Computed values

crystal; space group; system; functional; remark; result; observed
aqueous-phase Si–F bond scission in SiH₃-F by water (aided by HF); -; with 3 extra explicit water molecules and 1 M etchant, via an associative route; PBE0-D3(BJ)/SMD//B3LYP-D4; "this method missed its lab check; the change with temperature is unreliable"; decadic logarithm of the Eyring–Polanyi rate per bond in s⁻¹ at 80 °C with etchant at 1 mol dm⁻³ 2.7; -
clean Cu(111) surface; -; "reaction HfCpCl3 → Hf(C5H5)Cl2* + Cl* (HfCpCl3 = trichloro(cyclopentadienyl)hafnium) at a full inhibitor layer of acetylacetone (enol) (bound by Hacac → C5H7O2* + ½ H2; 2.7 per nm²), less one molecule per cell,, slab cell with a surface area of 1.48 nm²"; rev-vdW-DF2//r2SCAN+rVV10; "not checked against measurements; the inhibitors move aside, over an unknown barrier"; "apparent activation energy relative to the separated reactants -0.58 eV; ETS − EIS, with the adsorbed state as initial state (IS) 0.09 eV; transition-state energy difference between the inhibited and uninhibited surfaces (inhibited − uninhibited, each at its best site) 0.00 eV; E(adsorbed products) − E(separated reactants) -0.72 eV"; -
dried a-SiO₂ with strained, exposed Si sites and 1.4 free OH/nm²; -; "reaction O-H* + Ru(tmm)(CO)3 → O-Ru(CO)3(tmm·H)* (Ru(tmm)(CO)3 = tricarbonyl(trimethylenemethane)ruthenium) at a full inhibitor layer of aniline (bound by aniline → C6H6N* + H*; 1.4 per nm²), less one molecule per cell,, slab cell with a surface area of 1.45 nm²"; rev-vdW-DF2//r2SCAN+rVV10; "not checked against measurements; one patch of a glass that a learned potential made; the slab has a lower form"; "apparent activation energy relative to the separated reactants 0.47 eV; ETS − EIS, with the adsorbed state as initial state (IS) 1.03 eV; transition-state energy difference between the inhibited and uninhibited surfaces (inhibited − uninhibited, each at its best site) 0.19 eV; E(adsorbed products) − E(separated reactants) -0.77 eV"; -
initially clean Pt(111) after adsorption of 22.5 H atoms per nm²; -; A = 0.80 nm² per surface cell; RPBE//r2SCAN+rVV10; "a rebuilt layer, which a real surface needn't reach; r2SCAN+rVV10 missed its lab check on level shifts; r2SCAN+rVV10's magnetism here may be an artefact"; "work function (WF) 4.71 eV; work-function difference, modified minus unmodified surface -0.79 eV"; -
non-crystalline In-Zn oxide of metal composition In:Zn = 1:5; -; "In atom (neighbours O at 2.06, 2.19, 2.21 and 2.28 Å; nearest metal Zn at 2.79 Å; 1.96 Å from the defect) with the most spin in its sphere at an O vacancy (charge +1; the missing O was bonded to 2 In and 2 Zn; nearest metals In at 2.0 Å, Zn at 2.1 Å, In at 2.5 Å, Zn at 2.6 Å and Zn at 3.4 Å)"; LAK on r2SCAN geometries; "not checked against measurements; a learned potential made the glass; it may ionize in a larger cell; the isotropic part lacks core polarization; this form is never the stable one in HSE06"; "isotropic hyperfine interaction with the indium-115 nucleus 4050 MHz; ¹¹⁵In HFCC (smallest-magnitude principal component) 3965 MHz; ¹¹⁵In HFCC (intermediate-magnitude principal component) 3972 MHz; largest-magnitude principal value of the ¹¹⁵In hyperfine tensor 4212 MHz"; -
indium; I4/mmm, No. 139; body-centred tetragonal structure, in tension along [001], other stresses relaxed; RPBE; in r2SCAN the structure is unstable, or nearly so, even before it's strained; "true tensile stress at 1% strain 0.01 GPa; true tensile stress at 2.5% strain 0.02 GPa; true tensile stress at 5% strain 0.12 GPa; true tensile stress at 7.5% strain 0.36 GPa; true tensile stress at 10% strain 0.67 GPa; true tensile stress at 12.5% strain 1.04 GPa"; -
reaction Ru(chd)* → Ru* + chd* on Ru(10-15); -; chd: 1,3-cyclohexadiene; RPBE//rev-vdW-DF2; this method puts whole depositions too far uphill; reaction energy E_rxn, non-interacting separate adsorbates -0.04 eV; -
vapor-phase conversion of IrCl₃ into IrH(NH₂)Cl₃ via NH₃ oxidative addition; -; -; transition-state theory with Eckart tunneling on r2SCAN-D4//ωB97X-D3(BJ); "the same calculation in ωB97M-V missed its lab check on rates; needs a change of spin, so may be far slower; may be far slower at low pressure; the pair may be trapped as a complex; strong spin-orbit coupling is left out"; "log₁₀ k∞ at 100 °C (triplet PES, k∞ in cm³ molec⁻¹ s⁻¹) -9.6; log₁₀ k∞ at 200 °C (triplet PES, k∞ in cm³ molec⁻¹ s⁻¹) -10.3; log₁₀ k∞ at 300 °C (triplet PES, k∞ in cm³ molec⁻¹ s⁻¹) -10.8; log₁₀ k∞ at 400 °C (triplet PES, k∞ in cm³ molec⁻¹ s⁻¹) -11.2"; -
(2×1)-reconstructed silicon (100) surface with one chlorine atom bonded to each dimer atom; -; one impact of a neutral 25 eV Ar atom, incident along the normal, aimed at a point 0.1 Å from the middle of the widest gap between the top atoms, on a line that passes 1.90 Å from Si 1.2 Å below the top and 0.15 Å from Si 2.5 Å below the top, slab at 0 K, depths below the host's highest atom, negative above it; r2SCAN molecular dynamics; one trajectory, not a mean; "ΔPE at 37.3 fs 1.17 eV; ΔPE at 43.4 fs 3.27 eV; ΔPE at 56.9 fs 13.81 eV; ΔPE at 102.7 fs 17.54 eV; ΔPE at 268.3 fs 13.87 eV; ΔPE at 388 fs 13.28 eV"; -
pair of neutral Si and As atoms in vacuum; -; for the lowest-energy unrestricted determinant found; scalar-relativistic r2SCAN; -; "expectation value of S² at a separation of 0.5 Å 0.76; expectation value of S² at a separation of 0.6 Å 0.75; expectation value of S² at a separation of 0.7 Å 0.75; expectation value of S² at a separation of 0.8 Å 0.76; expectation value of S² at a separation of 0.9 Å 0.76; expectation value of S² at a separation of 1 Å 0.76"; -
gaseous Si(O)HBr; -; name: bromohydridooxosilicon; B2GP-PLYP-D3(BJ)//ωB97X-D3(BJ); -; first vertical ionization energy 11.04 eV; -
Σ9 (111)/(-1-15)[1-10] asymmetric tilt grain boundary in CsCl-type RhAl; -; -; LAK + Landauer transport; "the same calculation in r2SCAN missed its lab check on pure metals' clean boundaries; may not be converged"; "Sharvin-corrected specific resistance 7.38 fΩ m²; mean electron reflection probability for incidence from the (111) grain 74.8 %; mean electron reflection probability for incidence from the (1̄1̄5) grain 76.7 %; specific Landauer conductance (per unit area) 0.1027 ×10¹⁵ S/m²"; -
WSi₂ (C11b) (211) twin boundary with As on Si sites; -; 1 solute atom per 0.85 nm²; r2SCAN meta-GGA; not checked against measurements; ΔE_seg for the lowest-energy segregation site, bulk WSi₂ substitutional reference (negative = attractive) -0.65 eV; -
amorphous In-Ga-Zn oxide (In:Ga:Zn = 2:1:1); -; "O atom (bonded to 3 In; 3.10 Å from the defect) at interstitial H (charge -1; as H on metal; nearest metals Zn at 1.6 Å, In at 1.8 Å, In at 3.2 Å, In at 3.4 Å and Ga at 3.5 Å)"; LAK on r2SCAN geometries; "such values missed their lab check; a learned potential made the glass; usually not the lowest form at this charge; includes a lasting rearrangement of the glass"; ¹⁷O QCC (C_Q) 3.64 MHz; -
D022 VNi₃; -; -; RPBE; -; "a 3.560 Å; lattice parameter c 7.274 Å"; a = 3.54, c = 7.22 Å (D0_22)
pyridine adsorbed on hydroxylated monoclinic ZrO2(-111), with 4.5 bridging OH per nm²; -; coverage 0.75 per nm², intact; ωB97M-V//r2SCAN+rVV10; not checked against measurements; adsorption energy E_ads (negative = exothermic) -1.26 eV; -